Simulation summary

crystal & system & functional & remark & Si-Ti bond length (min) [angstrom] & distance from Si to its farthest bonded Ti neighbor [angstrom] & Si–C bond length to the adsorbate [angstrom] & Si–Co bond length to the adsorbate [angstrom] \\
\hline
clean C54 TiSi2(001) surface & surface Si atom (bonded to 3 Ti, and to C and Co of the adsorbate; 0.2 Å above the adsorbate-free surface's top heavy atom) beside reacted CoCp(CO)2 (split into C5H5Co (on Si and Ti), CO (on Ti) and CO (on Si and Ti)), coverage 0.64 per nm² & r2SCAN+rVV10 & the thin slab distorts; the surface is metastable, as it has a lower form; other products may be lower & 2.65 & 2.83 & 1.93 & 2.20 \\